DFT results

hexagonal silicon carbide (SiC) in P6₃mc, substitutional Al on the Si site at the C core of the vacancy Frank partial, 4H polytype, Burgers vector 1/4[0001], line along ⟨11-20⟩, fault plane (0001), lowest core structure found, one defect per 12.3 Å of line by r2SCAN => distance from Al to its nearest atom (at the core, charge -1) 1.94 Å, Löwdin charge of Al (at the core, charge -1) 0.78 e, distance of its best site from the core's centre (charge -1) 2.5 Å, excess Voronoi volume of its best site in the clean core (charge -1) 10.4 %